DFT results

Q: What does rVV10 give for PtPdSe4 (P21/c) (remark: doubtful: the gap is so narrow that the bands may be crossed or inverted)?
A: The calculated band gap is 0.1 eV.

Q: What does GGA-PBEsol give for Mg2Ir3Zn3 (Amm2)?
A: The calculated band gap is 0.0 eV.

Q: What does r²SCAN+SOC give for TiIrPdCu (F-43m)?
A: The calculated band gap is 0.0 eV.

Task: estimate the vdW-DF2 result for Sr2PdAl3 (P-6m2).
Answer: calculated band gap 0.0 eV

Q: What does SCAN give for CaZr2Pt3 (P4/mmm)?
A: The calculated band gap is 0.0 eV.

Q: What does HSE give for Nb6MoPt (Pm-3)?
A: The calculated band gap is 0.0 eV.

Task: estimate the HSE result for RbKAu2Se2 (Amm2).
Answer: calculated band gap 2.7 eV

Q: What does AM05 give for Cd3SeTe2 (P63mc)?
A: The calculated band gap is 0.4 eV.

Task: estimate the HSE result for RbCdAsBr3Cl3 (P1) (with the lattice vectors of RbCdSbBr3Cl3).
Answer: calculated band gap 4.1 eV

Q: What does N12-SX give for Cs2Li3I5 (C2/m) (under an applied pressure of 6 GPa)?
A: The calculated band gap is 4.4 eV.

Q: What does GGA-PBEsol give for Rb3AuBr2 (I4/mmm) (with the lattice vectors of Rb3AuI2)?
A: The calculated band gap is 3.0 eV.

Q: What does HSE give for BeCd3Te3S (Cm)?
A: The calculated band gap is 1.8 eV.